Computed values

We ran GGA-PBEsol on NiSi2V2Zr [R-3m, no. 166] and found that its atomic volume is 16.2 A^3/atom.
We ran GGA-PBEsol on Co2NpSi2 [I4/mmm, no. 139] (remark: not the ground state) and found that its atomic volume is 14.1 A^3/atom.